Calculated properties

Task: estimate the r²SCAN with spin–orbit coupling result for orthorhombic LuCu<sub>2</sub> (space group Imma) (remark: not checked against measurements).
Answer: ħ²ω_p² (Drude, E ∥ a) 37.1 eV², square of the intraband plasma energy along the b axis 19.4 eV² and squared Drude plasma frequency (ħω_p)² along c 16.6 eV²

Task: estimate the HSE06 hybrid DFT result for Be<sub>As</sub> in monoclinic As<sub>2</sub>Se<sub>3</sub> (space group P2<sub>1</sub>/c) (at the 4e position coordinated by 3 Se atoms, mean bond length 2.42 Å, using elemental reservoirs) (remark: not checked against measurements).
Answer: formation energy ΔE<sub>f</sub> with the Fermi level at the center of the bandgap -0.57 eV, most stable charge state with the Fermi level at midgap -1 e, formation energy E<sub>f</sub> of the defect with charge +1 for a Fermi level at the top of the valence band -0.57 eV and formation energy E<sub>f</sub> of the defect with charge -1 for a Fermi level at the top of the valence band 0.45 eV

Task: estimate the r²SCAN+rVV10 result for a bilayer of GaSe-type GaInS2 (S-Ga-In-S from the bottom) on ZrS2 in AbC CbbC stacking (stacking written from the bottom layer up, anion sites capitalized, lattice mismatch fully accommodated by strain) (remark: not checked against measurements).
Answer: energy relative to AbC AccA stacking 71.69 meV per unit cell, interlayer distance between facing atomic planes 3.678 Å and electrostatic potential of the top vacuum region relative to the bottom one -289.9 mV

Task: estimate the RPBE result for Pt diffusion in bulk hcp Ru (remark: the same calculation in r2SCAN missed its lab check).
Answer: relative stability of substitutional Pt (energy above the lowest-energy Pt state there) 0.00 eV and relative energy of the substitutional Pt–vacancy pair on Ru sites, referenced to the most stable Pt state there 2.44 eV